With r2SCAN, we obtain for Ba2 Ca1 Pt4 Sn3 (P-4m2, tetragonal) an ε″ (interband, 0.5 eV) of 71, an ε″ (interband, 0.75 eV) of 44, an ε″ (interband, 1 eV) of 21, an ε″ (interband, 1.25 eV) of 16, an ε″ (interband, 1.5 eV) of 18 and an ε″ (interband, 2 eV) of 11.
Calculations on Al2 Mg1 O6 Te1 (C2/c, monoclinic) with r2SCAN yield an Al 3p PDOS per atom integrated over occupied states of 0.7, a barycentre of the filled part of the Al 3p band referenced to the valence band edge Ev of -3.99 eV, a Te 5s PDOS per atom integrated over occupied states of 1.5, a barycentre of the filled part of the Te 5s band referenced to the valence band edge Ev of -8.37 eV, a Te 5p PDOS per atom integrated over occupied states of 1.8 and a barycentre of the filled part of the Te 5p band referenced to the valence band edge Ev of -5.03 eV.